Calculated properties

Crystal  Space group  Case  Theory  Remark  Result
wurtzite beryllium monoxide  P6_3mc, No. 186  Si substitutional on O  DD-RSH-CAM  -  zero phonon line (hole capture at charge 0) 6.28 eV; relaxation energy (hole capture at charge 0) 1.25 eV; mean phonon energy (hole capture at charge 0) 109 meV; lower bound on the Huang Rhys factor (hole capture at charge 0) 11.5; classical barrier to nonradiative capture (hole capture at charge 0) 5.07 eV; emission peak if radiative (hole capture at charge 0) 5.03 eV
5-atom Co cluster on the Ta(110) surface  -  not reacted with the substrate  r2SCAN+rVV10  this method missed its lab check; its magnetic state differs between methods  energy of the heaped or upright form less the flat-lying form 1.03 eV
indium gallium oxide (amorphous, 3 In per 1 Ga)  -  O atom (neighbours In at 2.12 Å (which has 5 O), In at 2.21 Å (5 O), In at 2.34 Å (5 O), In at 2.36 Å (6 O); 3.26 Å from the defect) at an O vacancy (charge +1; the missing O was bonded to 1 In and 2 Ga; nearest metals Ga at 1.7 Å, In at 2.1 Å, Ga at 2.4 Å, Ga at 2.7 Å and Ga at 3.5 Å)  LAK on r2SCAN geometries  not checked against measurements; a learned potential made the glass; this form is never the stable one in HSE06  isotropic ¹⁷O hyperfine coupling -45.1 MHz; principal ¹⁷O hyperfine value (smallest in size) -36.0 MHz; principal ¹⁷O hyperfine value (middle in size) -36.2 MHz; principal ¹⁷O hyperfine value (largest in size) -63.1 MHz
gaseous SO(OH)⁻  -  singlet, anion of: hydroxooxosulfur  ωB97X-D3(BJ)  -  shortest S-O distance (center to ligand) 1.537 Å; longest S-O distance (center to ligand) 1.736 Å; O-S-O angle 107 degrees
Mo  Im-3m  in shear on (112) along [-1-11], other stresses relaxed  RPBE  -  true shear stress (at 19.2% shear strain) 14.7 GPa; true shear stress (at 21% shear strain) 14.1 GPa
gaseous TiF2(NMe2)2  -  name: bis(dimethylamido)difluorotitanium  binary-encounter-Bethe (BEB) theory on Hartree-Fock orbitals with an ωB97M-V threshold  not checked against measurements; Hartree-Fock's electronic state may differ from DFT's  electron-impact ionization rate coefficient (Maxwellian electrons, kT = 2 eV) 4.1e-16 m³/s; electron-impact ionization rate coefficient (Maxwellian electrons, kT = 3 eV) 3e-15 m³/s; electron-impact ionization rate coefficient (Maxwellian electrons, kT = 5 eV) 2e-14 m³/s; electron-impact ionization rate coefficient (Maxwellian electrons, kT = 10 eV) 1.1e-13 m³/s
amorphous Si42C10O64 cell representing H-free SiOC with 9 at.% C  -  reaction Si-C + HF → Si-F + H-C of one molecule with one Si-C bond, at a representative 1.89 Å Si–C bond, with the attacked Si coordinated by 2 O and 2 C, and the leaving C by 4 Si at 82°, 112° and 120° to that bond  r2SCAN+rVV10  this method missed its lab check on reaction energies; the glass is a bond-switching model  reaction energy (from the free gas and the empty glass, negative if favourable) -0.40 eV
YNi4Si  Cmmm, No. 65  r2SCAN-optimized geometry with lattice parameters c < a < b  LAK  -  ballistic conductance per area (across the (111) plane) 0.652 ×10¹⁵ S/m²